sphalerite (zinc(II) sulfide) by HSE -> lattice thermal conductivity in its best direction at 300 K by the Boltzmann equation in HSE06 35.47 W/(m K), rise in the lattice thermal conductivity in HSE06 at 300 K with one isotope of each element 11.4 %
Zn₂NI (Pnma) by HSE -> lattice thermal conductivity in its best direction at 300 K by the Boltzmann equation in HSE06 1.93 W/(m K), rise in the lattice thermal conductivity in HSE06 at 300 K with one isotope of each element 8.4 %
orthorhombic CaTiO3 (Pnma) by HSE -> lattice thermal conductivity in its best direction at 300 K by the Boltzmann equation in HSE06 3.21 W/(m K)
CdZn3O4 (P3m1) by HSE -> lattice thermal conductivity in its best direction at 300 K by the Boltzmann equation in HSE06 19.50 W/(m K)